First-principles data

r2SCAN meta-GGA gives Sc3Ag in Immm, orthorhombic a DOS(E_F) of 1.08 per eV per atom.
r²SCAN+rVV10 gives the 189Os Mössbauer spectrum of La4OsRhCl2 in P2/m, monoclinic an Os isomer shift relative to a ¹⁸⁹Ir source of -3.30 mm/s.
r2SCAN meta-GGA gives YScGa3 in Cmcm a single-crystal elastic constant C44 of 64.6 GPa, a single-crystal elastic constant C55 of 66.3 GPa and a single-crystal elastic constant C66 of 47.5 GPa.
r2SCAN meta-GGA predicts that Ti6Nb5Pd in Immm, orthorhombic has a DOS(E_F) of 1.41 per eV per atom.